amorphous Ge30Se51Te19 by r2SCAN with HSE06's shift (remark: a learned potential made the glass; this method failed a lab check: Tauc gap, between like materials) → computed Tauc bandgap Eg 1.23 eV
glassy TiO2-doped La2O3 (18.2 mol% TiO2) by r2SCAN with HSE06's shift (remark: a learned potential made the glass) → computed Tauc bandgap Eg 4.74 eV, index of refraction at 633 nm 2.076
glassy Al2O3-doped HfO2 (14.9 mol% Al2O3) by r2SCAN with HSE06's shift (remark: a learned potential made the glass) → computed Tauc bandgap Eg 5.50 eV, index of refraction at 633 nm 2.014
glassy SiO2-MgO-GeO2 (20 mol% MgO and 14 mol% GeO2, balance SiO2) by r2SCAN with HSE06's shift (remark: a learned potential made the glass) → computed Tauc bandgap Eg 5.84 eV, index of refraction at 633 nm 1.513
glassy Al0.58Hf0.25Sr0.11Zr0.06O0.75N0.57 by r2SCAN with HSE06's shift (remark: a learned potential made the glass) → computed Tauc bandgap Eg 3.70 eV, index of refraction at 633 nm 2.065
glassy Al2O3/B2O3-doped SiO2 (11 mol% Al2O3 and 4.6 mol% B2O3) by r2SCAN with HSE06's shift (remark: a learned potential made the glass) → computed Tauc bandgap Eg 7.22 eV, index of refraction at 633 nm 1.486
amorphous B53Si26P21 oxide by r2SCAN with HSE06's shift (remark: a learned potential made the glass) → computed Tauc bandgap Eg 7.65 eV, index of refraction at 633 nm 1.491
amorphous Ti55La26Te19 oxide by r2SCAN with HSE06's shift (remark: a learned potential made the glass) → computed Tauc bandgap Eg 3.75 eV, index of refraction at 633 nm 2.235
glassy Te36Ge34As30 by r2SCAN with HSE06's shift (remark: a learned potential made the glass; this method failed a lab check: Tauc gap, between like materials) → computed Tauc bandgap Eg 0.560 eV
amorphous As22Ga13Ag9Se56 by r2SCAN with HSE06's shift (remark: a learned potential made the glass; this method failed a lab check: Tauc gap, between like materials) → computed Tauc bandgap Eg 1.45 eV
glassy Si0.93Mg0.07O0.96N0.64 by r2SCAN with HSE06's shift (remark: a learned potential made the glass) → computed Tauc bandgap Eg 5.12 eV, index of refraction at 633 nm 1.702
glassy Sb45Se38Ge17 by r2SCAN with HSE06's shift (remark: a learned potential made the glass; this method failed a lab check: Tauc gap, between like materials) → computed Tauc bandgap Eg 0.516 eV